- RuAl(110) surface carrying 8.0 adsorbed nitrogen atoms per nm², with no adsorbates beforehand, reaction 1/2 N2(g) → N(surface), 1.00 nm² surface cell: RPBE//r2SCAN+rVV10 (remark: r2SCAN+rVV10 missed its lab check; r2SCAN+rVV10's magnetism here may be an artefact; this coverage is unstable against its neighbours, or a lower structure was missed) mean reaction energy (from zero up to this coverage) 0.10 eV, mean reaction energy (from 4.0 per nm² up to this coverage) 0.55 eV
- third transition state in the aqueous cleavage of the Si-O bond of Si(OH)3-OC2H5 (a cluster model of deposited SiO2) by HF2⁻, 3 further explicit waters, etchant at 1 mol/L, associative path; at this point: Si-O breaks: B3LYP-D4/C-PCM Si-O distance (bond to the leaving group) 2.249 Å, magnitude of the imaginary frequency 125 cm-1
- an extra Ga atom in organosilicate glass (SiCOH) with CH2 as a quarter of its bridges, charge +1, mean over cells: HSE06 on r2SCAN geometries (remark: not checked against measurements; the glass is a bond-switching model) barrier to migrate 10 Å from its lowest site 0.75 eV
- N substituting for one Ti atom at a depth of 3.8 Å in Si/Ti-terminated Ti5Si3(0001), structural relaxation displaces nitrogen from the site: BEEF-vdW on rescaled rev-vdW-DF2 geometries (remark: the same calculation in rev-vdW-DF2 missed its lab check on pure metals) substitution energy (N taken from gaseous NH3 minus 3/2 H2, Ti returned to solid Ti) 3.58 eV
- gas-phase reaction PH2(NCO) → PH + HNCO: ωB97M-V//PBE0-D3(BJ) (remark: not checked against measurements; the products need a change of spin) activation enthalpy at 298 K (one step) 266.0 kJ/mol, Gibbs energy of activation at 298 K and 1 bar (one step) 265 kJ/mol, Gibbs energy of activation at 500 K and 1 bar (one step) 264 kJ/mol, Gibbs energy of activation at 700 K and 1 bar (one step) 263 kJ/mol
- amorphous InGaZnO4, reaction Ga-O + H2 → Ga-H + H-O of one molecule with one Ga-O bond, at one 1.86 Å bond picked as typical, with the attacked Ga bonded to 4 O, and the leaving O to 2 Ga, 1 Zn and 1 In at angles of 83°, 98° and 116° to the bond, at the transition state: r2SCAN+rVV10 (remark: a learned potential made the glass; other bonds change too; reducing the cations instead may be far more favourable; the attacked bond doesn't fully break) imaginary wavenumber with the rest of the glass held still 824 cm-1, distance from the attacked Ga to the leaving O 2.48 Å, distance from the attacked Ga to the molecule's attacking H 1.80 Å, distance from the molecule's attacking H to the transferred H 0.93 Å, distance from the leaving O to the transferred H 1.31 Å
- polar o-Hf0.5Zr0.5O2 with 3.12% of the cations replaced by Sr and 1.56% of the O sites left vacant as compensation, (111) film, +3% biaxial strain, one Zr16Hf15SrO63 SQS: HSE06 on r2SCAN+rVV10 geometries (remark: not checked against measurements) computed band gap (counting any defect levels) 5.17 eV
- a-Al2O3/a-InGaZnO4 stack, Al atom (bonded to 4 O at 1.74 to 1.81 Å; 3.0 Å from the defect's centre; 1.3 Å into the amorphous Al2O3 from the interface) at an O vacancy (charge +2; 2.0 Å into the amorphous Al2O3 from the interface) in a stack: DFT-HSE06 (remark: one small model of the interface; includes a wider rearrangement of the stack) intrinsic-atomic-orbital (IAO) charge of Al (ground state) 1.35 e
- (100) germanium with a 2×1 dimer reconstruction and every dimer atom singly H-terminated, etch step (*Ge)2(*GeH)GeH + HF(g) → (*Ge)2(*GeH)GeF + H2(g) (HF replacing H), 1.28 nm² surface cell: transition-state theory on HSE06-D3(BJ)//r2SCAN+rVV10 (remark: r2SCAN+rVV10 missed its lab check on barriers) log10 of the rate of crossing the barrier in s⁻¹ (from the gas at 1 Torr, per free site, 25 °C) -18.9, log10 of the rate of crossing the barrier in s⁻¹ (from the gas at 1 Torr, per free site, 250 °C) -9.1, log10 of the rate of crossing the barrier in s⁻¹ (from the gas at 1 Torr, per free site, 600 °C) -3.8, log10 of the rate constant of crossing the barrier in s⁻¹ (from the adsorbed state, 25 °C) -12.8, log10 of the rate constant of crossing the barrier in s⁻¹ (from the adsorbed state, 250 °C) -1.9
- HF adsorbed on amorphous SiO2 with 4.1 F per nm², coverage 0.69 per nm², intact: rev-vdW-DF2//r2SCAN+rVV10 (remark: not checked against measurements; one small patch, and a learned potential made the glass; the surface is metastable, as it has a lower form) adsorption energy (negative if bound) -0.33 eV
- wurtzite GaN doped with 16.7% Y on the cation sites, (0001) film, -1% biaxial strain, one Ga40Y8N48 SQS: DFT (LDA) (remark: the same calculation in r2SCAN+rVV10 missed its lab check) optical permittivity perpendicular to c 6.07, optical permittivity along c 6.23
- aqueous species TaO(C3H2O4)(OH)2(H2O)⁻, distorted octahedral, singlet, ligand bound by 2 carboxyl O; ligand, in any protonation state: malonate: ωB97M-V/SMD//B3LYP-D4 with no outer waters HOMO energy -10.079 eV, LUMO energy (may be a diffuse state) 0.752 eV, continuum solvation energy -327.6 kJ/mol, dipole moment (about the center of mass) 9.69 D